Computed values

PBE gives tetragonal calcium cobalt germanide (CaCo2Ge2) (I4/mmm) a volume per atom of 16.4 A^3/atom.